Calculated properties

Within HSE06+D3, SrCd<sub>2</sub>I<sub>6</sub> (R-3m, No. 166) is found to have a volume of 36.7 Å³/atom. Within GGA-PBE, TbHf<sub>2</sub>B<sub>6</sub> (P6/mmm, No. 191) (remark: 4f levels left out) is found to have a calculated band gap of 0.00 eV.